DFT results

When CoAsO₄ [C2/m] (at 4 gigapascals) is calculated with r2SCAN+D3(BJ), the lowest zone-center optical phonon frequency (negative if imaginary) is 242.2 cm^-1.